{"compound": "monoclinic ordered Hf0.25Ti0.75N", "space_group": "C2/m, monoclinic", "system": "neutral O in an interstitial position (O_i), 32-atom cell, from the pure elements", "method": "DFT (PBEsol)", "defect formation energy [eV]": 1.22}
{"compound": "half-Heusler ScNiSb", "space_group": "F-43m, cubic", "system": "(110) face, 19.2 Å film", "method": "DFT (PBEsol)", "mean nearest-neighbour distance [angstrom]": 2.566, "extent of the slab's atomic coordinates along the surface normal [angstrom]": 17.29, "minimum interatomic distance [angstrom]": 2.408}
{"compound": "orthorhombic RuZnB4", "space_group": "Pmm2, orthorhombic", "method": "DFT (PBE)", "remark": "without LO-TO splitting", "maximum zone-center phonon frequency (no LO-TO splitting) [cm-1]": 821}
{"compound": "hexagonal ordered Cs0.5Rb0.5MgBr1.5I1.5", "space_group": "P-6m2, hexagonal", "method": "DFT (PBEsol)", "calculated energy band gap [eV]": 3.34}
{"compound": "hexagonal ZrOsP", "space_group": "P-62m, hexagonal", "system": "Ta-for-Zr substitution (Ta_Zr), 16.7% Ta", "method": "r2SCAN meta-GGA", "a-axis lattice constant [angstrom]": 6.387, "lattice parameter c [angstrom]": 3.872, "doped-site bond distance d_avg, averaged over the 15 nearest neighbours [angstrom]": 2.959, "per-atom volume change ΔV/V0 [%]": -1.256}
{"compound": "InAlS3", "space_group": "R32", "method": "PBE+D3", "heat of formation [eV atom⁻¹]": -0.88}
{"compound": "triclinic ordered Ga0.25Sc0.25In0.5N", "space_group": "P1, triclinic", "method": "DFT (PBE)", "volume per atom [Å³ per atom]": 14.6}
{"compound": "tetragonal aluminium orthophosphate (AlPO4)", "space_group": "I-4, tetragonal", "system": "neutral Al-on-P antisite (Al_P), under -1% of biaxial strain in the (001) plane, 30-atom cell", "method": "HSE03", "calculated largest energy gap near the Fermi level [eV]": 5.200, "calculated E_LUMO − E_HOMO [eV]": 1.681, "M_tot per cell [μB]": 2, "maximum spin magnetic moment on a single atom [μB]": 0.403, "lab value": "undoped AlPO4 (phase not stated): optical gap 8.1 eV"}